{"compound": "Ti4GeN3", "space_group": "P63/mmc", "method": "DFT-PBEsol", "elastic constant C33 [GPa]": 387.8, "elastic constant C44 [GPa]": 161.9, "Poisson's ratio (Hill average)": 0.242}
{"compound": "BaIr4Ge6", "space_group": "I-42m, #121", "method": "DFT-HSE06", "computed band gap [eV]": 0.00}
{"compound": "Cs3GaP2", "space_group": "P21/c, #14", "system": "silicon atom occupying a gallium lattice site (site 1 of 2), 1/8 substitution", "method": "TASK", "computed gap between filled and empty levels [eV]": 1.056}
{"compound": "Zr3V2C5", "space_group": "C2/m, #12", "system": "germanium atom occupying a carbon lattice site (next to 3 V and 3 Zr), 1/15 substitution", "method": "DFT-PBEsol", "density of states within about 0.4 eV of the Fermi level [states/eV per atom]": 0.330}